DFT results

TaWC (P$\bar{3}$m1, trigonal), Nb replacing Ta ($\mathrm{Nb_{Ta}}$) (site 2 of 2), 25% Nb-doped
functional: MN12-SX
density of states within about 0.4 eV of the Fermi energy: 0.272 states/eV per atom

La3TiAl2O9 (Cmmm), neutral O vacancy (site 3 of 4), 30-atom cell
functional: MGGAC
density of states within about 0.4 eV of the Fermi energy: 0.151 states/eV per atom
degree of spin polarisation around E$_F$: 75.04 %
net spin magnetisation per cell: 1.988 μB
largest atomic spin magnetic moment: 0.747 μB

LiIrBi$_2$O$_6$ (R3, rhombohedral)
functional: PBEsol
density of states within about 0.4 eV of the Fermi energy: 0.467 states/eV per atom

AgSbH$_6$ (Fm$\bar{3}$m, cubic)
functional: PBEsol
density of states within about 0.4 eV of the Fermi energy: 0.133 states/eV per atom

ScPd$_2$Ni (P4/mmm, tetragonal), neutral Pd antisite on the Sc site ($\mathrm{Pd_{Sc}}$), periodic cell with 32 atoms
functional: HISS
remark: doubtful: the cells may be in different spin or electronic states, so their differences needn't come from the stated change
density of states within about 0.4 eV of the Fermi energy: 0.196 states/eV per atom
degree of spin polarisation around E$_F$: -20.17 %
net spin magnetisation per cell: 7.516 μB
largest atomic spin magnetic moment: 0.976 μB

Ba$_3$LaTe$_4$ (Cmmm, orthorhombic), Ca replacing Ba ($\mathrm{Ca_{Ba}}$) (site 1 of 2), substituted fraction x = 1/12
functional: vdW-DF-cx
density of states within about 0.4 eV of the Fermi energy: 0.467 states/eV per atom

A15 Ti3Ir (Pm-3n), Sc substituting for Ti, 1 in 24
functional: r²SCAN
remark: doubtful: the average over energy may be far from the value at the Fermi level itself, and can even change the other way
density of states within about 0.4 eV of the Fermi energy: 1.258 states/eV per atom

Hf$_4$Ti$_3$C$_2$N$_5$ (R3m, rhombohedral), Bi replacing Hf ($\mathrm{Bi_{Hf}}$) (site 2 of 4), 25% Bi-doped
functional: r²SCAN
density of states within about 0.4 eV of the Fermi energy: 0.245 states/eV per atom

Mg$_2$AgGeTe$_4$ (I$\bar{4}$2m, tetragonal)
functional: OFR2
density of states within about 0.4 eV of the Fermi energy: 0.309 states/eV per atom

6R-TaS2 (R3m), I substituting for S (site 1 of 4), 6.25% I
functional: vdW-DF-C09
remark: doubtful: the cells may differ in a second way, such as a distortion that only some of them made, so their differences needn't come from the stated change
density of states within about 0.4 eV of the Fermi energy: 0.567 states/eV per atom

ordered Hf$_{0.5}$Zr$_{0.5}$IrW (Imm2, orthorhombic)
functional: HSE06
density of states within about 0.4 eV of the Fermi energy: 0.605 states/eV per atom
polycrystalline shear modulus in the Voigt-Reuss-Hill approximation: 105.0 GPa
Hill-averaged Young's modulus: 276.8 GPa
highest zone-center phonon frequency of the computed cell: 250.5 cm^-1
Poisson's ratio (Voigt–Reuss–Hill average): 0.319
polycrystalline longitudinal sound velocity: 4.919 km s⁻¹

Ti$_3$Ni (Imm2, orthorhombic), Al replacing Ni ($\mathrm{Al_{Ni}}$), 20% Al-doped
functional: r²SCAN
density of states within about 0.4 eV of the Fermi energy: 1.075 states/eV per atom